First-principles data

C₂HN₇O₆ (#14); r²SCAN+rVV10; density 2.00 g/cm³; energy above competing phases 709 meV/atom; cohesive energy 4.24 eV/atom
UMg₃Ir₄ (#123); r2SCAN; density 13.95 g/cm³; energy above competing phases -22 meV/atom; cohesive energy 5.42 eV/atom; states at Fermi level 0.35 per eV per atom
Nd₅Ge₃C (#193); r2SCAN; density 6.88 g/cm³; energy above competing phases 86 meV/atom; states at Fermi level 0.93 per eV per atom
Sr₄Ir₆O₁₉ (#197); r2SCAN; density 7.53 g/cm³; energy above competing phases -16 meV/atom; cohesive energy 5.14 eV/atom; states at Fermi level 0.20 per eV per atom